| formula | symmetry | system | theory | remark | result |
|---|---|---|---|---|---|
| Fr$_3$K$_2$AgSb$_2$ | R$\bar{3}$m, #166 | P$_{Sb}$, substitution level 1/8 | DFT (PBEsol) | - | substitution energy 0.7 eV |
| Mg$_4$GaSn (1 0 1) surface | P4/mmm, #123 | 11.4 Å thick film | DFT (PBEsol) | - | calculated band gap 0.0 eV |
| Au$_3$Cu$_2$ | Immm, #71 | - | HSE06 hybrid DFT | - | calculated band gap 0.0 eV |
| La$_3$AuAg$_3$ (1 0 0) surface | Imm2, #44 | 5.6 Å thick film | HSE06 hybrid DFT | doubtful: it includes the strain energy of another functional's geometry | surface energy 0.8 J/m2 |
| Zr$_2$Ti$_3$VC$_6$ | P4/mmm, #123 | - | HSE06 hybrid DFT | - | density of states within about 0.4 eV of the Fermi level 0.186 states/eV per atom |
| Cr$_3$GaTiSe$_8$ | R3m, #160 | V$_{Cr}^{×}$, 26-atom simulation cell, with respect to the elemental phases | PET-OMat-S (machine-learned potential) | - | formation energy 2.8 eV |
| TiNbZn$_4$ | F$\bar{4}$3m, #216 | Cu$_{Zn}$, substitution level 1/16 | r2SCAN meta-GGA | - | spin polarisation near the Fermi level -26.25 %; net spin moment of the cell 6.921 μB; largest spin moment on one atom 1.086 μB |
| HfCuGe$_2$ (1 0 0) surface | P4/nmm, #129 | 3.8 Å thick film | r2SCAN meta-GGA | - | work function 4.5 eV |
| Hf$_3$Ti$_2$In$_3$ (11$\bar{2}$0) surface | P6$_3$/mcm, #193 | 8.2 Å thick film | DFT (PBEsol) | - | density of states within about 0.2 eV of the Fermi level 1.467 states/eV per atom |
| Ca$_4$NiS$_6$ | R$\bar{3}$c, #167 | - | optPBE-vdW | - | hole mass (harmonic mean over directions) 0.616 m_e |
| PdAu$_4$Ag$_3$ | I4/mmm, #139 | - | DFT (PBEsol) | - | lowest optical phonon at the zone centre (negative if imaginary) 63.37 cm⁻¹ |
| PdAu$_6$Cu | P4/mmm, #123 | V$_{Au}^{×}$ (next to 8 Au and 4 Pd), 32-atom simulation cell, with respect to the elemental phases | r2SCAN+SOC | doubtful: it includes the strain energy of another functional's geometry | formation energy 1.0 eV |
| GaSBr | Pmn2$_1$, #31 | free-standing 2D crystal, number of layers: 1 | r2SCAN+D3(BJ) | - | ionization potential 7.0 eV |
| 6H-ZnS | P63mc | Mn substituting for Zn (site 3 of 3), 1 in 18 | PBEsol+DMFT | - | largest lasting moment of a d shell in the paramagnet 4.772 μB; largest instantaneous moment of a d shell 4.796 μB |
| HfSeTe | Cm, #8 | - | rVV10 | - | density of states within about 0.4 eV of the Fermi level 0.213 states/eV per atom |
| Pd5Ni | P4/mmm | (101) surface, 7.9 Å film | WC | - | calculated band gap 0.0 eV |